DFT results

With PBEsol, we obtain for K3ScH5F in P1 (remark: doubtful: the cell and its end members may not have kept one structure) an energy of mixing from K3ScF6 and K3ScH6 in the C2/m structure of -6.525 meV/atom.